Simulation summary

compound; space group; system; method; remark; result
MgAlIn2; I-4m2; biaxially strained by -3% in the (001) plane; HSE06 hybrid DFT; -; computed energy band gap 0.0 eV
Ra2LaBiO6; R-3; -; r2SCAN meta-GGA; -; low-frequency dielectric constant 26
Mg2CdZnTe4; P-4m2; +2% biaxial strain in the (110) plane; PET-OMAD-S (machine-learned potential); -; "E_strain 3.148 meV/atom; avg. in-plane stress (+ = tension) 0.782 GPa"
TaPt2; I4/mmm; -; LAK; -; average DOS within approximately ±0.4 eV of the Fermi level 0.342 states/eV per atom
Ca4S3Se; P4/mmm; at 1 GPa; r2SCAN meta-GGA; -; "a 4.051 angstrom; length of lattice vector c 11.45 angstrom; D_calc 2.965 g/cc; average nearest-neighbor distance ⟨dNN⟩ 2.831 angstrom; d_min(Se–first shell) 2.864 angstrom; longest Se–X distance (X = first-shell neighbor) 2.921 angstrom"
Al5P3As2; R3m; -; GW (G0W0 from HSE06); -; computed direct band gap 3.204 eV
CdSe; P21/m; external pressure of 1.5 GPa; DFT (PBEsol); -; lowest zone-center optical phonon frequency (negative if imaginary) 27.59 cm^-1
La4Pt4MgCd; C2/m; -; HSE06 hybrid DFT; -; "average DOS within approximately ±0.4 eV of the Fermi level 0.497 states/eV per atom; maximum phonon frequency at Γ (simulation cell) 268.9 cm^-1"
Ca2ZnSn; P4/mmm; -; DFT-LDA; -; computed energy band gap 0.0 eV
W2Re; Cmmm; -; vdW-DF-cx; -; computed energy band gap 0.0 eV
θ-MnN; -; -1.5% uniaxial strain parallel to [110]; r²SCAN+rVV10; -; volume 9 Å³ per atom
AlVO4; Cmcm; -; r2SCAN meta-GGA; doubtful; me* 2.39 mₑ